Calculated properties

When a shorted capacitor of tetragonal (P42/nmc) HfO2 (100) between RuAl(110) electrodes (8 cation planes thick, clamped to the polar phase's lattice, pseudocubic indices, fourfold axis in the plane along the polar phase's long axis, CsCl-type RuAl strained to fit the film, abrupt single-domain model, at the narrower of its two interfaces) is calculated with r2SCAN+rVV10 (remark: not checked against measurements; the film's middle turned polar; the film reconstructed here), the area-normalised count of contacts from film hafnium to electrode ruthenium is 14.0 per nm², the shortest contact distance between film Hf and electrode Ru atoms is 2.76 Å, the average length of interfacial contacts between Hf atoms of the film and Ru atoms of the electrode is 3.11 Å, the area-normalised count of contacts from film hafnium to electrode aluminum is 12.7 per nm², the shortest contact distance between film Hf and electrode Al atoms is 2.92 Å and the average length of interfacial contacts between Hf atoms of the film and Al atoms of the electrode is 3.14 Å.